Simulation summary

With transition-state theory on HSE06-D3(BJ)//r2SCAN+rVV10, we obtain for the etch step (*O)3SiF + H(g) → (*O)2SiHF + *O• (H• breaking the Si-O back bond, from the Si side) on a-SiO₂ surface, F surface density 4.1 nm⁻² (bonded neighbors of one Si in the initial state: F (1.56 Å), O (1.61 Å), O (1.62 Å), O (1.63 Å), lateral cell area 1.45 nm²) (remark: this method missed its lab check on barriers; one patch of a glass that a learned potential made; one site of one small amorphous model; semilocal DFT tends to lower or remove radicals' barriers; the surface is metastable, as it has a lower form) a log10 of the rate of crossing the barrier in s⁻¹ (from the gas at 1 Torr, per free site, 25 °C) of -40.0, a log10 of the rate of crossing the barrier in s⁻¹ (from the gas at 1 Torr, per free site, 250 °C) of -20.6 and a log10 of the rate of crossing the barrier in s⁻¹ (from the gas at 1 Torr, per free site, 600 °C) of -10.3.
Calculations on the reaction CH₂* + O* → CH* + OH* on the Rh(100) surface with r2SCAN+rVV10//rev-vdW-DF2 (remark: not checked against measurements) yield a reaction energy (each species adsorbed separately) of -0.79 eV.
With r2SCAN+rVV10, we obtain for wurtzite Zn0.67Mg0.33O with In on 4.17% of the cation sites and compensating vacancies on 2.08% of the cation sites (stress-free, one quasi-random Zn29Mg16In2O48 cell, uniform polarization reversal through the layered hexagonal structure) (remark: not checked against measurements) a switching barrier of 28.5 meV per formula unit, an energy of the reversed state relative to the start, with the dopants left in place of 0.1 meV per formula unit and a spontaneous polarization (half the charge switched along c) of 75.0 μC/cm².
Calculations on Si(Sn) in rutile stannic oxide (charge 0, D2h symmetry, local vibrational mode: the highest of 3, mostly of atoms other than the defect's Si, in a phonon gap) with RPBE at r2SCAN's lattice (remark: its lab check passed, but had no case like this) yield a harmonic wavenumber of 443 cm-1.
With transition-state theory on r2SCAN+rVV10, we obtain for the reaction Ge-Se + H2 → Ge-H + H-Se of one molecule with one Ge-Se bond in a-GeSe₂ (attack on Ge bonded to 4 Se, cleaving one typical 2.37 Å bond to Se that bridges 2 Ge at 98°) (remark: not checked against measurements; a learned potential made the glass; other bonds change too; no tunnelling or back reaction) a log10 of the prefactor in s⁻¹ (including the zero-point term, 25 °C) of 10.5, a log10 of the prefactor in s⁻¹ (including the zero-point term, 400 °C) of 10.4 and a log10 of the prefactor in s⁻¹ (including the zero-point term, 900 °C) of 10.3.
With r2SCAN with semicore states, we obtain for an In atom (bonded to 5 O at 2.06 to 2.39 Å) in amorphous multicomponent oxide with In, Ga and Zn cations in a mole ratio of 1:2:1 (undefected host, quenched structure no. 6) (remark: such values missed their lab check, which had only other elements; a learned potential made the glass) a quadrupole coupling C_Q of ¹¹⁵In of -342 MHz.
With PBEsol, we obtain for w-ZnS:Mg with Mg at 33.3% of cation sites (zero pressure, single Zn₃₂Mg₁₆S₄₈ SQS realization, lowest switching path found with all atoms free to move independently, 48 f.u.) (remark: not checked against measurements) a switching barrier of 67.5 meV per formula unit.
With harmonic transition-state theory on RPBE//rev-vdW-DF2, we obtain for AlI₃_ads + CuCl_ads → AlClI₃_ads + Cu_ads on mixed Al/Cu-terminated θ-CuAl₂(101) (remark: the path's real top is probably higher; only an estimate, as no saddle converged; further bonds break past the saddle) a log10 of the forward rate constant in s⁻¹ (200 °C, per site at unit coverages) of 5.4, a log10 of the forward rate constant in s⁻¹ (300 °C, per site at unit coverages) of 6.5, a log10 of the forward rate constant in s⁻¹ (400 °C, per site at unit coverages) of 7.3 and a log10 of the backward rate constant in s⁻¹ (300 °C, per site at unit coverages) of 10.6.